Compound, Method, Remark, Reaction threshold energy from thermochemistry at 0 K [eV]
gas-phase electron-impact dissociative ionization e + Sn(SiH3)4 → Sn(SiH3)3⁺ + SiH3 + 2e, r2SCAN-D4//ωB97X-D3(BJ), not checked against measurements, 9.43